Task: estimate the r²SCAN+SOC result for monoclinic Sc3GeTe2 [No. 15] (remark: doubtful: it includes the strain energy of another functional's geometry).
Answer: formation energy -1.26 eV/atom

Task: estimate the HSE result for monoclinic LaPd4Zn7Ga intermetallic [No. 8] (far pair) (remark: doubtful: the cells may differ in a second way, such as a distortion that only some of them made, so their differences needn't come from the stated change).
Answer: density of states within about 0.4 eV of the Fermi level 0.380 states/eV per atom

Task: estimate the r²SCAN result for a neutral Ga-on-Te antisite in a sheet of HgGaTeI (36-atom cell).
Answer: height between the outermost atoms 5.551 Å, mean outward shift of the defect site's first shell of neighbours 0.025 Å and largest shift of a host atom 0.087 Å

Q: What does HSE give for a neutral aluminum-on-antimony antisite (Al_Sb) (site 7 of 8) in monoclinic indium gallium aluminum antimonide In3Ga4AlSb8 [No. 8] (48-atom cell, from the pure elements) (remark: doubtful: it includes the strain energy of another functional's geometry)?
A: The formation energy is 2.20 eV.